Simulation summary

| Formula | System | Functional | Remark | Area-normalised count of contacts from film oxygen to electrode titanium [per nm²] | Minimum O(film)–Ti(electrode) interatomic distance d_min [Å] | Average O–Ti contact length (O in the film, Ti in the electrode) [Å] | Area-normalised count of contacts from film nitrogen to electrode titanium [per nm²] | Minimum N(film)–Ti(electrode) interatomic distance d_min [Å] | Average N–Ti contact length (N in the film, Ti in the electrode) [Å] |
|---|---|---|---|---|---|---|---|---|---|
| a shorted capacitor of polar (Pca21) Hf0.5Zr0.5O2 (001) between Ti-ended TiN(111) electrodes | 8 cation planes thick, ordered alloy, rock-salt TiN strained to fit the film, abrupt single-domain model, polarization counted from cubic fluorite, with 1/2 N added for each outermost cation at its top interface, polarized toward the top interface, at the interface that the polarization points toward | r2SCAN+rVV10 | not checked against measurements; the film reconstructed here | 22.7 | 2.03 | 2.17 | 11.4 | 2.06 | 2.15 |